Calculated properties

compound  space group  functional  Fermi-level density of states [per eV per atom]
Cu4Sr2Ge3Sb  P-4m2, no. 115  r2SCAN meta-GGA  0.39